anti-Ruddlesden-Popper Sr4Sb2O [I4/mmm] by r²SCAN+rVV10 => theoretical density 4.78 g/cm^3, energy above the lowest-energy combination of other phases -77 meV per atom, atomisation energy per atom 4.15 eV per atom
chalcopyrite LiInTe2 [I-42d] by Boltzmann equation in the hybrid HSE06 => off-diagonal fraction κOD/κL at 300 K from phonon Boltzmann transport at the HSE06 level 1.19 %, ratio of largest to smallest principal lattice thermal conductivity at 300 K from the phonon Boltzmann equation at the HSE06 level 1.41, LTC in the most thermally resistive direction at 300 K from the phonon Boltzmann equation at the HSE06 level 4.93 W m-1 K-1, mean relative phonon linewidth at 300 K (BTE, HSE06) 1.22 %, average κL at 300 K (HSE06, BTE) 5.60 W m-1 K-1, directionally averaged HSE06 κL at 300 K with 20 nm grains 1.17 W m-1 K-1